formula & space group & case & method & remark & result \\
\hline
an adlayer of NH2 on Ru/Si-terminated CsCl-type RuSi(110) & - & 0.97 nm² cell & RPBE//rev-vdW-DF2 & not checked against measurements & mean energy of formation per adsorbate from NH$_3$(g) and H$_2$(g) at 14.4 per nm² 0.92 eV \\
CH$_2$⁻ formation by electron impact on gas-phase C$_2$H$_4$ (ion-pair channel, with CH$_2$⁺ as co-product) & - & parent molecule: ethylene & r²SCAN-D4//ωB97X-D3(BJ) & not checked against measurements & thermodynamic energy threshold E$_{thr}$ at 0 K 16.96 eV \\
ZrCp2Cl2 adsorbed on hydroxylated α-Al2O3(0001), with 15.3 bridging OH per nm² & - & coverage 0.73 per nm², intact & rev-vdW-DF2//r²SCAN+rVV10 & not checked against measurements & binding energy to the surface (negative if bound) -0.89 eV \\
orthorhombic HfNiSi & No. 62 & relaxed using the r2SCAN functional, b the shortest axis and c the longest & HSE & its Fermi surface is small, so slight doping could change this greatly & mean Fermi velocity v$_F$ 4.17 ×10⁵ m/s \\